Calculated properties

We ran r2SCAN on Ba<sub>2</sub>MnPd<sub>2</sub> (space group P-3m1) and found that its elastic shear modulus is 10 GPa and its Young's modulus E is 25 GPa. When AgFeO<sub>3</sub> (space group Pnma) is calculated with r2SCAN+U, the bulk elastic modulus is 149 GPa. We ran HSE06 on LiHgSi<sub>3</sub>B<sub>3</sub>O<sub>12</sub> (space group P-1) and found that its computed bandgap energy is 5.2 eV. When GdSn<sub>2</sub>TaV<sub>8</sub>O<sub>28</sub> (space group P2<sub>1</sub>/c) is calculated with r2SCAN, the ρ<sub>calc</sub> is 3.44 g/cm3, the decomposition energy (negative if stable) is 12 meV per atom and the E<sub>coh</sub> per atom is 5.94 eV/atom. When calcite-type GaBO3 (space group R-3c) is calculated with HSE06, the computed minimum direct band gap is 6.24 eV, the computed fundamental gap including spin–orbit effects is 6.24 eV, the ρ<sub>calc</sub> is 4.98 g/cm3 and the decomposition energy (negative if stable) is -8 meV per atom. We ran HSE06 on Li2Ga2TiGeO8 (space group P2221) and found that its computed minimum direct band gap is 4.76 eV and its computed fundamental gap including spin–orbit effects is 4.76 eV. When HfPtSn (space group F-43m) (start: r²SCAN) is calculated with GW (G₀W₀@r2SCAN), the computed bandgap energy is 1.2 eV. We ran r2SCAN+rVV10 on Ba<sub>8</sub>MnFe<sub>3</sub>S<sub>16</sub> (space group Pm) and found that its ρ<sub>calc</sub> is 4.25 g/cm3, its decomposition energy (negative if stable) is 29 meV per atom, its E<sub>coh</sub> per atom is 4.70 eV/atom and its density of states at the Fermi level is 0.08 per eV per atom. We ran HSE06 on Bi<sub>3</sub>O<sub>4</sub>F (space group I23) and found that its computed bandgap energy is 3.7 eV. When a (010)-oriented SrPoO<sub>3</sub> surface (space group Pna2<sub>1</sub>) is calculated with r2SCAN, the γ<sub>surf</sub> is 0.6 J/m². We ran r2SCAN on HfB<sub>12</sub> (space group Fm-3m) and found that its volume per atom is 8 Å³/atom. When Li<sub>2</sub>MgNi<sub>2</sub> (space group R-3m) is calculated with PBEsol, the formation energy from the elements is 0.0 eV/atom. We ran r2SCAN on ZnBe<sub>2</sub>N<sub>2</sub> (space group P-3m1) and found that its volume per atom is 8 Å³/atom. When a (311)-oriented zinc-blende AlAs surface is calculated with r2SCAN (remark: may be polar), the γ<sub>surf</sub> is 1.1 J/m². We ran vdW-DF3-opt2 on a (0001)-oriented Sn<sub>3</sub>Ta<sub>2</sub>S<sub>4</sub> surface (space group R-3m) and found that its γ<sub>surf</sub> is 0.5 J/m². We ran r2SCAN+U+rVV10 on La<sub>2</sub>NiHfO<sub>6</sub> (space group P2<sub>1</sub>/c) and found that its formation energy from the elements is -3.4 eV/atom. When Ba<sub>4</sub>Sr<sub>12</sub>LaAsS<sub>16</sub> (space group I4/m) is calculated with r2SCAN+rVV10, the elastic shear modulus is 33 GPa and the Young's modulus E is 83 GPa. We ran r2SCAN on ScIn<sub>3</sub>O<sub>6</sub> (space group Ia-3) and found that its net spin moment is 0.0 μ_B/atom. We ran r2SCAN+U on a (401)-oriented Cu<sub>2</sub>O surface (space group C2/m) and found that its IP is 6.1 eV. Experimentally, Cu2O (Pn-3m) has an ionisation energy of 5.4 eV. We ran r2SCAN on HfNi<sub>4</sub>Cu (space group R3m) (remark: the magnetic order is undecided) and found that its maximum local magnetic moment is 0.17 μ_B, its volume magnetization μ<sub>0M</sub> is 0.03 T, its magnitude of the spin polarization at the Fermi level is 30 % and its energy by which FM order is favored over the best competing order is 0.0 meV per magnetic atom. When Nb12TlInSi4C6 (space group P-6) is calculated with r2SCAN, the volume per atom is 15 Å³/atom. We ran a fit to the RPA's screening (on r2SCAN's bands) on InGaN2 (space group Pna21) and found that its screening wavenumber is 1.36 Å⁻¹. We ran PBEsol on KMn4O8 (space group I4/m) and found that its ρ<sub>calc</sub> is 4.86 g/cm3, its decomposition energy (negative if stable) is -9 meV per atom and its density of states at the Fermi level is 0.26 per eV per atom. We ran r2SCAN+rVV10 on a (310)-oriented CaMgCdTe<sub>3</sub> surface (space group Cc) and found that its γ<sub>surf</sub> is 0.4 J/m². When a (0001)-oriented Mg<sub>8</sub>Hg<sub>4</sub>Ti<sub>8</sub>O<sub>11</sub> surface (space group P-3m1) is calculated with r2SCAN, the γ<sub>surf</sub> is 0.2 J/m². We ran r2SCAN+rVV10 on La<sub>27</sub>BiAs<sub>26</sub> (space group Pm-3m) and found that its volume per atom is 26 Å³/atom. When AgHfTe (space group P4/nmm) is calculated with r2SCAN, the ρ<sub>calc</sub> is 10.38 g/cm3, the decomposition energy (negative if stable) is 275 meV per atom, the E<sub>coh</sub> per atom is 4.12 eV/atom and the density of states at the Fermi level is 0.73 per eV per atom. We ran r2SCAN on Hf4MnOs2Ir (space group P4/mmm) and found that its bulk elastic modulus is 218 GPa. We ran r2SCAN on half-Heusler MnIrSb (remark: the magnetic order is undecided) and found that its net spin moment is 1.2 μ_B/atom. In the lab, it shows a saturation moment per atom of 1.27 μB (C1_b half-Heusler). When the (101) surface of La2Pd6Si (space group Immm) is calculated with r2SCAN, the γ<sub>surf</sub> is 1.1 J/m². When Cs<sub>2</sub>C<sub>12</sub>Te<sub>3</sub> (space group Pm) is calculated with r2SCAN+rVV10, the computed bandgap energy is 0.0 eV. When a (011)-oriented Ag<sub>8</sub>CuMg<sub>15</sub>Ga<sub>7</sub>SnS<sub>32</sub> surface (space group P1) is calculated with r2SCAN, the γ<sub>surf</sub> is 0.6 J/m².